Calculated properties

Crystal & Case & Theory & κ_Eckart (highest TS, 100 °C) & κ_Eckart (highest TS, 200 °C) & κ_Eckart (highest TS, 300 °C) & κ_Eckart (highest TS, 400 °C) \\
\hline
vapor-phase abstraction reaction of HfCl4 with hydrogen atoms producing HfCl3 and HCl & - & ωB97M-V//ωB97X-D3(BJ) & 1.1 & 1.1 & 1 & 1 \\
gas-phase ligand exchange Rh(acac)3 + AlH3 → RhH(acac)2 + AlH2(acac) & acac: acetylacetonate & ωB97M-V//ωB97X-D3(BJ) & 1.1 & 1 & 1 & 1 \\